DFT results

crystal; space group; case; method; result
cubic LaAlO3; Pm-3m; +1% biaxial strain in the (111) plane; r2SCAN; lowest q = 0 optical phonon frequency ν_opt (minus sign if imaginary) 139.4 cm-1
βII-VLi3O4; -; uniaxially strained by +1.6% along [010], zero transverse strain; PBE; "lowest q = 0 optical phonon frequency ν_opt (minus sign if imaginary) 140.7 cm-1; relative permittivity ε_r (electronic contribution, averaged over directions) 3.157; polarization-averaged long-wavelength refractive index 1.777"